β-gallia, Ga-site Si adjacent to a native O interstitial, q = -1, 4-fold coordinated Ga site, host Ga–O bond lengths 1.84–1.87 Å / r2SCAN meta-GGA / Q_Ga (Bader, single atom at r = 3.8 Å from the defect centre): 1.91 e / Q_O (Bader, single atom at r = 4.1 Å from the defect centre): -1.30 e / Q_O (Bader, single atom at r = 4.7 Å from the defect centre): -1.30 e / Q_Ga (Bader, single atom at r = 4.7 Å from the defect centre): 2.00 e
monoclinic indium gallium zinc oxide (InGaZnO₄) (No. 10), In-site W adjacent to a native O interstitial, Ga/Zn row ordering, q = +3, In site (neighbors: 6 O at 2.17–2.23 Å) plus O site (neighbors: 1 Ga at 1.94 Å, 3 In at 2.21–2.23 Å) / r2SCAN meta-GGA / Q_Ga (Bader, single atom at r = 3.3 Å from the defect centre): 1.95 e / Q_In (Bader, single atom at r = 3.4 Å from the defect centre): 1.95 e / Q_O (Bader, single atom at r = 4.1 Å from the defect centre): -1.28 e / Q_O (Bader, single atom at r = 5.9 Å from the defect centre): -1.29 e / Q_O (Bader, single atom at r = 6.0 Å from the defect centre): -1.30 e
gallium(III) arsenide (GaAs), As-site N adjacent to a missing Ga atom, charge -3, atom: Ga with 1 N at 1.92 Å and 3 As at 2.51 to 2.53 Å, 1.9 Å from the defect / r2SCAN meta-GGA / ground-state partial charge on gallium from Bader analysis: 0.94 e / defect-induced change in the Bader charge on gallium: 0.27 e
clean GaN(101̄0) slab, surface Ga atom (bonded to 3 N, and to C of the adsorbate; 0.2 Å above the adsorbate-free surface's top heavy atom) beside reacted SiMe3(NMe2) (split into C4H12NSi (on Ga and N) and CH3 (on Ga)), surface coverage 1.01 nm⁻² / r2SCAN on r2SCAN+rVV10 geometries (remark: other products may be lower) / initial-state Bader charge of Ga (no core hole): 1.50 e / atoms-in-molecules (AIM) charge on Ga with the core vacancy present and its charge counted: 1.80 e